DFT results

Compound & Symmetry & Theory & Result \\
\hline
trigonal iron hafnium telluride (FeHfTe) & P-3m1, #164 & r2SCAN+rVV10 & volume per atom 23.4 Å3/atom \\
monoclinic calcium osmium vanadium oxide (Ca2OsVO6) & P21/c, #14 & r2SCAN+U & magnetic moment per atom 0.10 μB per atom \\
LaWO3N & Ima2 & r²SCAN & formation energy from the elements -2.53 eV per atom \\
orthorhombic cesium copper oxide (CsCuO2) & Cmcm, #63 & r2SCAN+rVV10 & calculated VBM–CBM gap 1.34 eV \\
Pr2Cr2Si4C & Cmmm & PBE & volumetric mass density 5.72 g cm⁻³; energy above the convex hull of competing phases 18 meV/atom; DOS at the Fermi level 0.47 per eV per atom \\
trigonal protactinium rhodium boride (Pa2Rh6B) & P-3m1, #164 & r²SCAN & formation energy from the elements -0.87 eV per atom \\
CuZn2GaS4 & I-42m & r²SCAN & formation energy from the elements -0.84 eV per atom \\
LuAlO3 & P63cm & r²SCAN & volume per atom 11.2 Å3/atom \\